DFT results

Compound  Symmetry  Case  Functional  Remark  Result
rhombohedral CsLi2P  R-3m  -  GW (G₀W₀@HSE06)  -  calculated minimum direct energy gap 1.920 eV
two-layer pseudowollastonite (calcium metasilicate)  -  +1.2% [001] uniaxial strain  r2SCAN meta-GGA  without LO-TO splitting  highest phonon wavenumber at q = 0 (without LO–TO splitting) 1167 1/cm
PbLaAuSeTe2  Cmcm  on the lattice of PbLaAgSeTe2  TASK  -  calculated bandgap 1.2 eV
monoclinic ordered HfTa0.5Nb0.5Si0.75Ge0.25  C2  -  PET-OMat-S (machine-learned potential)  -  atomic volume 18 Å3/atom
hexagonal MgNiP  P-6m2  -  DFT (PBEsol)  -  near-Fermi-level density of states (DOS, window half-width ≈ 0.2 eV) 0.400 states/eV per atom; average vF 7.053 10⁵ m/s; GH 47.22 GPa; Young's modulus (Voigt–Reuss–Hill average) 123.4 GPa; C11 256.5 GPa; C12 123.5 GPa
chalcopyrite copper gallium diselenide  -  pressurized to 2 GPa  r2SCAN meta-GGA  -  GH 32.55 GPa; Young's modulus (Voigt–Reuss–Hill average) 85.92 GPa; C11 106.0 GPa; C12 65.41 GPa; C13 66.41 GPa
hexagonal GaBNAs  P-6m2  (0001)-plane biaxial strain: -1%  LC-ωPBE  -  calculated bandgap 4.1 eV
rhombohedral InFeB2O6  R-3  +2% [11-20] uniaxial strain  HSE06 hybrid DFT  not the ground state  calculated bandgap 3.5 eV